Computed values

G0W0@ωB97X-D3(BJ)//ωB97X-D3(BJ) predicts that gaseous SiH2(AsH3) (name: (arsine)dihydridosilicon) has a negative of the energy of occupied level 1 relative to vacuum, counted from the highest, degenerate levels grouped of 8.2 eV, a negative of the energy of occupied level 2 relative to vacuum, counted from the highest, degenerate levels grouped of 11.2 eV, a negative of the energy of occupied level 3 relative to vacuum, counted from the highest, degenerate levels grouped of 11.3 eV, a negative of the energy of occupied level 4 relative to vacuum, counted from the highest, degenerate levels grouped of 14.4 eV and a negative of the energy of occupied level 5 relative to vacuum, counted from the highest, degenerate levels grouped of 16.5 eV.